Computed values

1. CH3C adsorbed on the Ir (100) facet: rev-vdW-DF2 net charge of the adsorbed species by Bader analysis -0.32 e, work function change upon adsorption at one adsorbate per 1.19 nm² -0.37 eV, highest harmonic vibrational frequency of the adsorbate 2989 cm⁻¹
2. N at the coincidence interface of Rh(111) with N-terminated WC-type TaN(0001), one solute atom per 1.00 nm², matched at 16:13 surface cells, rotated by 13.9°, TaN strained by 1.5% and 1.5%: r²SCAN (remark: this method missed its lab check; an idealized interface, with no sites tried inside the TaN; the host has moments that may be an artifact; the fracture surfaces are metastable) effect of solute on work of separation, per solute atom, Rice-Wang (positive = cohesion-enhancing, negative = embrittling), TaN-side fracture surface carrying the solute -0.06 eV, change in Griffith work of interfacial separation due to the solute, per unit area, solute on the TaN free surface after cleavage -0.01 J/m²
3. sphalerite-structure GaN:(Be,Zr) with 16.7 at.% Be and 16.7 at.% Zr relative to all cations, 0 GPa, Ga32Be8Zr8N48 quasirandom supercell, single configuration: PBEsol (remark: not checked against measurements) lattice parameter a 4.492 angstrom
4. vacant Si site near the interface between a pseudomorphic Si0.5Ge0.5 layer and its Si(001) substrate, Si side of interface 1, 2.0 Å in, site bound to 4 Si: TASK (remark: one site in one model; a nearby site is lower; a lower state of another sort isn't counted; the same calculation in HSE06 missed its lab check) 0/-1 trap level above the Si0.5Ge0.5 valence band edge 0.17 eV, -1/-2 trap level above the Si0.5Ge0.5 valence band edge 0.14 eV
5. amorphous indium-gallium oxide (3:1 In:Ga), O atom (bonded to 4 In; 3.36 Å from the defect) at an O vacancy (charge 0; the missing O was bonded to 3 In and 1 Ga; nearest metals Ga at 1.6 Å, In at 2.0 Å, In at 2.3 Å, In at 2.7 Å and Ga at 3.4 Å): LAK on r2SCAN geometries (remark: such values missed their lab check; a learned potential made the glass; it may ionize in a larger cell) nuclear quadrupole coupling constant C_Q of ¹⁷O -2.19 MHz
6. excess Au atom in non-crystalline Al2O3, charge +2 e, most stable site in each amorphous cell, cell-averaged: r²SCAN (remark: this method missed its lab check; a learned potential made the glass) distance between Au and the closest atom 2.07 angstrom
7. gaseous CF2Cl, name: chlorodifluoromethyl radical: binary-encounter-Bethe (BEB) theory on G0W0 levels//ωB97X-D3(BJ) (remark: this method missed its lab check) maximum total electron ionization cross section σ_max 6.97 Å²
8. dangling bond on an As atom back-bonded to one As, one Ga and one In, near the interface between Al2O3 and In0.5Ga0.5As(001) terminated by As, 1.3 Å into the In0.5Ga0.5As from interface 1, the upper As-terminated (001) face of In0.5Ga0.5As against Al2O3, total charge 0, reaction: As-H → bare As + H on a nearby anion: HSE06 (remark: one path at one site in one model; not checked against measurements) forward energy barrier 1.87 eV
9. the reaction HiPr-amd* → iPr-amd* + H* on Al-terminated NiAl(100), HiPr-amd: N,N'-diisopropylacetamidine, iPr-amd: N,N'-diisopropylacetamidinate: optB88-vdW//rev-vdW-DF2 (remark: the same calculation in rev-vdW-DF2 missed its lab check) activation energy from the adsorbed reactant 1.02 eV, E_TS − E(gas-phase reactant) -1.88 eV
10. HfO2 in Pca21, F on O's site next to Sr on Hf's site, charge 0, spin 1/2, on the O site with 3 Hf at a mean 2.10 Å, about C1 symmetry, nucleus: Sr with 7 O at 2.31 to 3.04 Å and 1 F at 2.44 Å, part of the defect, 2.33 Å from the atom with the most spin: DD-PBE0 on HSE06 geometries (remark: this charge is never the stable one; the electron may be partly the host's own; the isotropic part lacks core polarization) strontium-87 Fermi-contact hyperfine coupling -18.7 MHz, dipolar hyperfine coupling constant T of ⁸⁷Sr (A∥ = a_iso + 2T) -7.06 MHz
11. ordered Ga0.75Al0.25P in P-43m, Nb(Al) center, ordered alloy: HSE06 zero-phonon transition energy for electron capture by the q = +1 defect 1.62 eV, relaxation energy for electron capture in charge state +1 0.14 eV, mean energy of the phonons coupled to electron capture by a center of charge +1 38 meV, lower-bound Huang-Rhys factor for capture of an electron by the defect with charge +1 3.6, classical electron capture barrier for charge state +1 4.01 eV, peak emission energy E_em for electron capture at charge +1 (if radiative) 1.48 eV
12. Ru in P63/mmc, ordered alloy with antimony at a site fraction x = 1/16 on the ruthenium sublattice, charge-neutral Ru15Sb cell with P-6m2 symmetry, under [0001] uniaxial tensile stress, remaining stresses zero: PBEsol σ_true at 12.5% tensile strain 35.4 GPa, σ_true at 15% tensile strain 33.8 GPa
13. scission of surface-bound Rh(CH2CHCH2)(CO) into surface-bound Rh(CH2CHCH2) and CO on Rh(100): rev-vdW-DF2 (remark: this method puts whole depositions too far uphill) reaction energy with each species adsorbed separately -0.01 eV
14. Al2Au in Fm-3m, platinum diffusing by the vacancy mechanism, initial Pt substitution on the Al sublattice with an Al vacancy, most stable pair places Pt on an Au site, chemical-potential bounds set by the pure elements or zero vacancy formation energy, no other compounds considered: r²SCAN (remark: this method missed its lab check; diffusion in real samples may be far faster) activation energy of diffusion with equilibrium vacancies, Au-rich 1.79 eV, activation energy of diffusion with equilibrium vacancies, Al-rich 2.52 eV
15. regular Ge-Ge bond with an added H atom near the nitrided GeO2/Ge(001) interface, d_int = 1.1 Å (in Ge, from interface #2): HSE06 (remark: one site in one model; the passivant doesn't stay bonded at the defect; the defect moves or rebonds away from this site) total spin magnetization in charge state 0 1 μB, length of the shortest bond formed by the H atom, with O, charge state 0 0.972 angstrom, intrinsic atomic orbital (IAO) partial charge of H in charge state 0 0.39 e, maximum on-site spin moment from Hirshfeld partitioning, on Ge, charge state 0 0.45 μB
16. HfSiO4 in I41/amd, Y on Hf's site next to a vacancy of O, charge -1: r²SCAN (remark: such values missed their lab check) O 1s binding energy shift relative to defect-free bulk in the initial-state approximation (single atom 2.2 Å from the defect centre) -0.38 eV, Si 2p binding energy shift relative to defect-free bulk in the initial-state approximation (single atom 2.3 Å from the defect centre) -0.97 eV, initial-state E_B(defective) − E_B(pristine) for O 1s, averaged over 2 atoms 2.4 Å from the defect center -0.55 eV, initial-state E_B(defective) − E_B(pristine) for O 1s, averaged over 2 atoms 2.5 Å from the defect center -0.70 eV, Si 2p binding energy shift relative to defect-free bulk in the initial-state approximation (single atom 3.0 Å from the defect centre) -0.44 eV, initial-state O 1s core-level binding-energy shift relative to the perfect crystal (single atom 3.2 Å from the defect center, lower value of the 2 inequivalent sites at that distance) -0.71 eV